Calculated properties

formula & symmetry & method & result \\
\hline
monoclinic CdHgSeTe$_{3}$Zn$_{2}$ & Cm & r2SCAN & mean separation ⟨d⟩ between mercury and its 4 closest neighbors 2.794 Å; mean separation ⟨d⟩ between zinc and its 4 closest neighbors 2.621 Å \\
monoclinic CdHgTe$_{4}$Zn$_{2}$ & Cm & HSE06 & mean separation ⟨d⟩ between mercury and its 4 closest neighbors 2.829 Å; mean separation ⟨d⟩ between cadmium and its 4 closest neighbors 2.827 Å \\
orthorhombic Ag$_{2}$Ga$_{4}$HgLa$_{2}$Zn & C222 & r2SCAN & mean separation ⟨d⟩ between mercury and its 4 closest neighbors 2.724 Å \\
orthorhombic Ga$_{4}$HgLa$_{2}$Pd$_{2}$Zn & C222 & r2SCAN & mean separation ⟨d⟩ between mercury and its 4 closest neighbors 2.669 Å \\